Computed values

Q: What does EAM (force field) give for Cu₂CoAl [P3̄m1]?
A: The volume per atom is 13 Å3/atom.

Task: estimate the PET-MAD-S 1.6 (machine-learned potential) result for Li₂AgAl [Fm3̄m] (in the Li₂AgSn lattice).
Answer: softest optical mode frequency at q = 0 (negative if unstable) 90.56 1/cm

Task: estimate the GGA-PBEsol result for ordered PdGe₀.₅Si₀.₅ [Pmn2₁] (uniaxial strain ε = +0.75% along [001]).
Answer: volume per atom 15 Å3/atom

Task: estimate the r²SCAN result for ZrFe₆Ge₆ [P6/mmm] (nonmagnetic calculation) (remark: doubtful).
Answer: near-Fermi-level density of states (DOS, window half-width ≈ 0.4 eV) 1.342 states/eV per atom

Task: estimate the PW91 result for RuNiSi2 [P4/mmm] (at 1.5 GPa).
Answer: near-Fermi-level density of states (DOS, window half-width ≈ 0.2 eV) 0.335 states/eV per atom and mean Fermi speed 4.831 10⁵ m/s

Q: What does GGA-PBEsol give for MnFeCo₃Ni₃ [R3̄m] (under biaxial strain of +0.75% in the (0001) plane)?
A: The relative change in the (0001) interplanar spacing is -0.342 %.

Q: What does PET-OMat-S (machine-learned potential) give for ordered Sc₀.₅Al₀.₅N [P4/mmm] (under biaxial strain of +1% in the (110) plane)?
A: The volume per atom is 10 Å3/atom.

Q: What does GGA-PBE give for ordered Sr₀.₅Ca₀.₅FeO₃ [P4/mmm] (under biaxial strain of -1.5% in the (100) plane)?
A: The volume per atom is 11 Å3/atom.